According to r2SCAN, a (11-1)-oriented surface of monoclinic RhBiSb (rhodium bismuth antimonide) (space group P21/c) has a surface energy σ of 1.0 J/m².
At the HSE06 level, rhombohedral BBO (space group R-3) shows a computed bandgap energy of 6.2 eV. In experiments on BaB2O4 (β, R3c), the band gap is 6.2 eV.
According to r2SCAN, the CaFe2O4-type strontium scandate (101) surface has a surface energy σ of 1.5 J/m².
At the r2SCAN level, monoclinic Cu3ZnAlSnO6 (space group C2) shows a net magnetization of 0.0 μ_B/atom.